Task: estimate the rev-vdW-DF2 result for the (001) surface of Ti3CuAl2 in P2/m (6.8 Å film).
Answer: N(E) within ~0.2 eV of E_F 1.220 states/eV per atom

Task: estimate the DFT (r2SCAN) result for the (010) surface of Sr2ScZrO6 in P21/c (11.6 Å film).
Answer: N(E) within ~0.2 eV of E_F 0.974 states/eV per atom

Q: What does r²SCAN+rVV10 give for a two-dimensional crystal of Mo2WO8 in No. 164 (2-layer stack)?
A: The N(E) within ~0.2 eV of E_F is 0.253 states/eV per atom.

Task: estimate the DFT (r2SCAN) result for a Rh3V2(001) slab in No. 71 (d_slab = 20.6 Å).
Answer: N(E) within ~0.2 eV of E_F 1.024 states/eV per atom

Q: What does DFT (PBEsol) give for AgPdF4 in No. 12?
A: The N(E) within ~0.2 eV of E_F is 0.442 states/eV per atom, the G_Hill is 12.74 GPa, the Young's modulus E in the Hill approximation is 35.98 GPa, the Poisson's ratio (Voigt–Reuss–Hill average) is 0.412, the v_L (polycrystal) is 3.917 km/s and the shear sound speed (polycrystalline) is 1.513 km/s.

Q: What does r²SCAN+rVV10 give for a Zn5AuNi6(001) slab in No. 10 (d_slab = 6.2 Å)?
A: The N(E) within ~0.2 eV of E_F is 0.773 states/eV per atom.

Task: estimate the v2-sregTM result for a Sn6AuNi3(11-20) slab in No. 166 (d_slab = 6.4 Å).
Answer: N(E) within ~0.2 eV of E_F 0.598 states/eV per atom

Task: estimate the HSE12s result for a Ga-III(110) slab (d_slab = 9.9 Å).
Answer: N(E) within ~0.2 eV of E_F 0.483 states/eV per atom

Task: estimate the DFT-LDA result for the (100) surface of BaScP in P4/nmm (10.5 Å film).
Answer: N(E) within ~0.2 eV of E_F 1.133 states/eV per atom

Task: estimate the hybrid DFT (HSE06) result for an Al3Pd2Nb(101) slab in No. 123 (d_slab = 14.1 Å).
Answer: N(E) within ~0.2 eV of E_F 0.300 states/eV per atom

Task: estimate the DFT (r2SCAN) result for a CuNiYLa(110) slab in No. 216 (d_slab = 4.9 Å).
Answer: N(E) within ~0.2 eV of E_F 0.759 states/eV per atom

Q: What does HSEsol give for Zr4CN3 in No. 123?
A: The N(E) within ~0.2 eV of E_F is 0.255 states/eV per atom.